## rubidium cobalt aluminum chloride (RbCoAlCl6) [C2]
r2SCAN+U+rVV10 shifted to the HSE06 gap results
index of refraction at 589 nm for light polarized 3° from the c-axis: 1.68
refractive index for 589 nm light polarised parallel to the b-axis: 1.70
n(589 nm) nearly ⊥ bc: 1.70

## intermetallic Ca5AgAl2 [I4/mcm]
DFT (r2SCAN) results
width of the photon-energy range with hyperbolic dispersion: 0.00 eV
interband ε_2 averaged over 800–2500 nm: 37

## yttrium platinum selenide (Y2PtSe) [R-3m]
DFT (r2SCAN) results
imaginary part of the interband dielectric function at 0.5 eV: 48
imaginary part of the interband dielectric function at 0.75 eV: 25
imaginary part of the interband dielectric function at 1 eV: 13
imaginary part of the interband dielectric function at 1.25 eV: 10
imaginary part of the interband dielectric function at 1.5 eV: 11
imaginary part of the interband dielectric function at 2 eV: 5.5

## intermetallic Mn12Fe17 [I-43m]
DFT (r2SCAN) results
Mn–Mn nearest-neighbor distance: 2.29 Å
d_NN(Mn–Fe): 2.41 Å
Fe–Fe nearest-neighbor distance: 2.54 Å